Calculated properties

Within r2SCAN with HSE06 band edges, the CdSe(0001)–NiAl interface (remark: this method failed a lab check: a barrier's change between two contacts on one III–V crystal; this method failed a lab check: a barrier's change between two nitrides or other such compounds on Si or Ge) is found to have an n-SBH of -0.19 eV and a p-SBH of 1.60 eV.
Experiment gives the interface of Ge with MgO a valence band offset of 3.68 eV (Ge's edge is the higher, MgO film on n-type Ge(001), XPS core-level) and a conduction band offset of 3.48 eV (MgO's edge is the higher, from measured valence offset and band gaps 7.83 and 0.67 eV, XPS core-level). Within r2SCAN+rVV10 with dielectric-dependent hybrid r2SCAN band edges, rock-salt MgO(100)/cubic Ge(100) (remark: this method missed its lab check) is found to have a valence band step from Ge to MgO of -2.84 eV and a conduction band step from Ge to MgO of 5.31 eV.
Within DFT (r2SCAN), a crystalline OsPt electrode on a-ZrO2, with 7 O/nm² at the interface (remark: a learned potential made the glass; this method failed its lab check) is found to have a metal gate effective work function of 6.126 eV.
a film of orthorhombic TiGe2(010) on rhombohedral KLaS2(0001) was studied in r2SCAN+rVV10 (remark: this method failed a lab check: work of separation), where its work of separation W_sep equals 0.29 J/m2.
β-Al1.25Ga0.75O3/β-Al1.5In0.25Ga0.25O3 on β-Al1.5In0.25Ga0.25O3(001) was studied in a dielectric-dependent hybrid + spin-orbit coupling (remark: this method failed a lab check: barrier for holes), where its valence band step from β-Al1.5In0.25Ga0.25O3 to β-Al1.25Ga0.75O3 equals 0.051 eV.
Within r2SCAN+rVV10, rutile-structured SiO2(100) covered by Rh(111) (remark: this method failed a lab check: a work of adhesion's change between two substrates) is found to have a work of separation W_sep of 0.45 J/m2, a work of adhesion (limited to the metal's work of cohesion) of 0.45 J/m2 and an equilibrium wetting angle θeq of 146 °.
Within DFT (r2SCAN), an a-Al2Si2O7 gate dielectric on 4H-SiC (remark: a learned potential made the glass) is found to have an insulator mass density ρ of 2.375 g/cm3 and an ε∞ of the gate dielectric of 2.264.
the CdS(10-10)–IrSn2 interface was studied in DFT (r2SCAN), where its specific interface energy γi equals 0.81 J/m2.
Within r2SCAN with HSE06 band edges, a Pt3Sr electrode on a-SiO2 (remark: a learned potential made the glass; doubtful) is found to have a p-SBH of 5.881 eV.
Within r2SCAN+rVV10 with HSE06 band edges, tetragonal SnO2(101)/monoclinic Bi2O3(010) is found to have a valence band step from Bi2O3 to SnO2 of -1.65 eV.
Within hybrid DFT (HSE06), Cu as an interstitial at the interface of NiGe(001) on Ge(001) (1.03×10¹⁴ per cm²) (remark: another sort of site lies lower; the Fermi level reaches a band edge; a coarse k-mesh; an idealized interface; the same calculation in r2SCAN failed its lab check) is found to have a ΔΦBn (doped − undoped) of -0.05 eV.
Within DFT (r2SCAN), Mo3Si on BAs(001) is found to have a specific interface energy γi of 1.95 J/m2.
the PbSnO3/PbTiO3 interface, pseudomorphic on GdScO3(001) was studied in a dielectric-dependent hybrid + spin-orbit coupling, where its valence band step from PbTiO3 to PbSnO3 equals -0.521 eV, its theoretical bandgap of PbSnO3 equals 3.220 eV and its theoretical bandgap of PbTiO3 equals 2.424 eV.
Within r2SCAN with HSE06 band edges, Sr on GaN(000-1) (remark: this method failed its lab check) is found to have an n-SBH of 1.46 eV and a p-SBH of 1.70 eV.
the BeTe(110)–Al interface was studied in DFT (r2SCAN), where its specific interface energy γi equals 0.70 J/m2.
Within r2SCAN+rVV10 with HSE06 band edges, rhombohedral RbDyO2(10-11)/tetragonal Si3Ge(210) [diamond structure (310)] (remark: 4f levels left out) is found to have a valence band step from Si3Ge to RbDyO2 of -2.94 eV and a conduction band step from Si3Ge to RbDyO2 of 1.27 eV.
Cd(0001) on Si-ended CoSi(111) (FeSi structure) was studied in r2SCAN+rVV10, where its work of separation W_sep equals 1.85 J/m2, its work of adhesion (limited to the metal's work of cohesion) equals 0.92 J/m2, its equilibrium wetting angle θeq equals 0 ° and its interfacial spacing d equals 1.71 Å.
Within r2SCAN+rVV10 with HSE06 band edges, Mg-terminated KMgF3(001) covered by Au(001) is found to have an n-SBH of 5.05 eV.
Within r2SCAN+rVV10, a film of tetragonal ZnGeAs2(100) on cubic MgAl2O4(100) is found to have a shortest film–substrate distance of 1.88 Å.
Y2SiO5(−111) covered by Ru(0001) was studied in r2SCAN+rVV10 (remark: this method failed a lab check: a work of adhesion's change between two substrates), where its work of separation W_sep equals 1.30 J/m2, its work of adhesion (limited to the metal's work of cohesion) equals 1.30 J/m2 and its equilibrium wetting angle θeq equals 127 °.
the Si(001)–Ir2Si interface, with segregated S was studied in r2SCAN with HSE06 band edges (remark: this method failed its lab check), where its n-SBH equals 0.37 eV and its p-SBH equals 0.75 eV.
Within dielectric-dependent PBE0, an a-HfMgO3 gate dielectric on MoTe2 monolayer (remark: a learned potential made the glass; this method failed its lab check) is found to have a theoretical band-gap energy of the gate insulator of 6.166 eV.
a PtSSe/WTeS heterobilayer was studied in HSE06 with r2SCAN's spin-orbit shift, where its theoretical bandgap of WTeS equals 1.649 eV and its theoretical bandgap of PtSSe equals 2.111 eV.
Pt in place of Ti at the interface of TiC(111) on 4H-SiC(000-1) (3.05×10¹⁴ per cm²) was studied in DFT (r2SCAN) (remark: a lone dopant may differ; an idealized interface; this method failed its lab check on Si and Ge), where its segregation energy E_seg from the TiC interior equals -0.65 eV and its ΔΦBn (doped − undoped) equals 0.96 eV.
Within r2SCAN+rVV10, N-terminated MoN(11−20) covered by Ni(111) is found to have a work of separation W_sep of 2.39 J/m2, a work of adhesion (limited to the metal's work of cohesion) of 2.39 J/m2, an equilibrium wetting angle θeq of 92 ° and an interfacial spacing d of 0.94 Å.
Within a dielectric-dependent hybrid + spin-orbit coupling, the β-Al1.5Ga0.5O3/β-Al0.75Ga1.25O3 interface, pseudomorphic on β-Al0.75Ga1.25O3(−201) (remark: this method failed a lab check: barrier for holes) is found to have a valence band step from β-Al0.75Ga1.25O3 to β-Al1.5Ga0.5O3 of -0.261 eV.
Sc in place of Ga or In at the interface of In0.25Ga0.75N on GaN(0001) (2.85×10¹⁴ per cm²) was studied in DFT (r2SCAN) (remark: a nearly equal site gives another shift), where its dopant energy on the Ga sublattice deep inside In0.25Ga0.75N, relative to the primary interface site equals 0.12 eV and its dopant energy on the In sublattice deep inside In0.25Ga0.75N, relative to the primary interface site equals 0.03 eV.
BePt on amorphous ZrO2 was studied in DFT (r2SCAN) (remark: a learned potential made the glass; this method failed a lab check: effective work function on HfO₂), where its metal gate effective work function equals 4.153 eV.
Within r2SCAN+rVV10 with HSE06 band edges, PbF2(111) covered by Cu(111) is found to have an n-SBH of 2.32 eV.
a crystalline Ti3W electrode on a-ZrO2, with 7 O/nm² at the interface was studied in DFT (r2SCAN) (remark: a learned potential made the glass; this method failed its lab check), where its metal gate effective work function equals 3.667 eV.
TaB(111) covered by CoAl(110) was studied in r2SCAN+rVV10, where its work of separation W_sep equals 4.24 J/m2, its work of adhesion (limited to the metal's work of cohesion) equals 4.24 J/m2, its equilibrium wetting angle θeq equals 54 ° and its interfacial spacing d equals 1.74 Å.
the hexagonal Zr(0001)/cubic SrTiO3(100) interface was studied in r2SCAN+rVV10 with HSE06 band edges (remark: this method failed a lab check: a barrier's change between two metals on one substrate), where its n-SBH equals 0.06 eV and its p-SBH equals 3.28 eV.